crystal	symmetry	system	functional	m_e* [mₑ]
PbHCl	P4/nmm, no. 129	keeping the PbFCl lattice	PBE	0.28